Computed values

| crystal | space group | case | functional | calculated energy of the lowest unoccupied state relative to the highest occupied state [eV] |
|---|---|---|---|---|
| ordered SnS<sub>0.25</sub>Se<sub>0.25</sub>Te<sub>0.5</sub> | P2/m, #10 | -1.5% biaxial strain in the (001) plane, indexed on the ordered cell | HSE06 | 0.091 |